Calculated properties

Within DFT-r2SCAN, the O_C-O_C associate in 4H-carborundum (4H polytype, charge -1, C1 symmetry, atom: the defect's O with the longer distance to its nearest Si, with 3 Si as neighbours) is found to have a single-atom (Einstein) wavenumber (stiffest axis, with all other atoms held) of 643 cm-1, a single-atom (Einstein) wavenumber (middle axis, with all other atoms held) of 508 cm-1 and a single-atom (Einstein) wavenumber (softest axis, with all other atoms held) of 387 cm-1.

The Mg_C-O_C associate in cubic diamond (carbon) (charge -2, Cs symmetry, atom: the defect's O, with 2 C and 1 Mg as neighbours) was studied in RPBE at r2SCAN's lattice, where its single-atom (Einstein) wavenumber (stiffest axis, with all other atoms held) equals 946 cm-1.

The C_As-Si_Al associate in aluminium arsenide (charge 0, C3v symmetry, atom: the defect's C, with 1 Si and 3 Al as neighbours) was studied in DFT-r2SCAN (remark: further local modes may be missing), where its single-atom (Einstein) wavenumber (stiffest axis, with all other atoms held) equals 595 cm-1, its single-atom (Einstein) wavenumber (middle axis, with all other atoms held) equals 520 cm-1 and its single-atom (Einstein) wavenumber (softest axis, with all other atoms held) equals 520 cm-1.

Within HSE06 at r2SCAN's lattice, the F_N-V_Ga associate in gallium(III) nitride (charge +1, Cs symmetry, atom: the defect's F, with 3 Ga as neighbours) (remark: the ground state's spin is unsure) is found to have a single-atom (Einstein) wavenumber (stiffest axis, with all other atoms held) of 288 cm-1.

Within HSE06 at r2SCAN's lattice, the O_i defect in baddeleyite (zirconium oxide) (charge -2, C1 symmetry, atom: the defect's O, with 3 Zr and 4 O as neighbours) is found to have a single-atom (Einstein) wavenumber (stiffest axis, with all other atoms held, 72-site cell, one k-point) of 562 cm-1.

Within HSE06 at r2SCAN's lattice, Be on Al's site next to a vacancy of N in wurtzite AlN in P63mc (charge +2, Cs symmetry, atom: the defect's Be, with 3 N as neighbours) is found to have a single-atom (Einstein) wavenumber (stiffest axis, with all other atoms held, 72-site cell, one k-point) of 705 cm-1.

The Si_As-V_As associate in gallium(III) arsenide (charge +2, Cs symmetry, atom: the defect's Si, with 4 Ga as neighbours) was studied in DFT-r2SCAN, where its single-atom (Einstein) wavenumber (stiffest axis, with all other atoms held) equals 381 cm-1, its single-atom (Einstein) wavenumber (middle axis, with all other atoms held) equals 370 cm-1 and its single-atom (Einstein) wavenumber (softest axis, with all other atoms held) equals 300 cm-1.

Within RPBE at r2SCAN's lattice, the Si_Al-V_Al associate in α-aluminium oxide (charge +1, C3 symmetry, atom: the defect's Si, with 6 O as neighbours) (remark: the ground state's spin is unsure) is found to have a single-atom (Einstein) wavenumber (stiffest axis, with all other atoms held) of 438 cm-1.